With DFT-PBEsol, we obtain for LaPd4AlIn (I-4m2) an average volume per atom of 18 Å³/atom.
With DFT-PBEsol, we obtain for monoclinic Mg₆SSe₅ (No. 12) an average volume per atom of 20 Å³/atom.
Calculations on tetragonal As₂Cd₄CsP (No. 123) with N12 yield an average volume per atom of 26 Å³/atom.
With DFT-r2SCAN, we obtain for monoclinic AlLaZn (No. 12) an average volume per atom of 23 Å³/atom.
With BEEF-vdW, we obtain for rhombohedral Ir₂Ta₃Zr₃ (No. 155) an average volume per atom of 19 Å³/atom.
With DFT-PBEsol, we obtain for monoclinic Al₂Ga₂Mn₃O₁₂Y (No. 12) (remark: not the ground state) an average volume per atom of 10 Å³/atom.
Calculations on HgCd3S4 (Amm2) with DFT-PBEsol yield an average volume per atom of 25 Å³/atom.
With DFT-r2SCAN, we obtain for triclinic Ir₂Nb (No. 2) an average volume per atom of 15 Å³/atom.
Calculations on rhombohedral ordered Sr₀.₅Ca₀.₅BiO₃ (No. 146) with DFT-r2SCAN (remark: doubtful: this method may have relaxed the cell to another structure than the given one) yield an average volume per atom of 15 Å³/atom.
With DFT-r2SCAN, we obtain for cubic Ag₅Au₄In₄Ni₃ (No. 215) an average volume per atom of 17 Å³/atom.
With DFT-PBEsol, we obtain for orthorhombic CGe₂Si (No. 31) an average volume per atom of 16 Å³/atom.
Calculations on tetragonal Hf₃Zn₂ (No. 123) with DFT-r2SCAN yield an average volume per atom of 19 Å³/atom.
With Stillinger-Weber (force field), we obtain for monoclinic Cd₃S₂Se₄Zn₃ (No. 6) an average volume per atom of 24 Å³/atom.
Calculations on rhombohedral H₂ILa (No. 166) with HSE06+D3 yield an average volume per atom of 21 Å³/atom.
Calculations on tetragonal Au₂SrZn₂ (No. 129) with DFT-PBEsol yield an average volume per atom of 21 Å³/atom.
With PET-OMat-S (machine-learned potential), we obtain for monoclinic BCuS₂ (No. 4) an average volume per atom of 16 Å³/atom.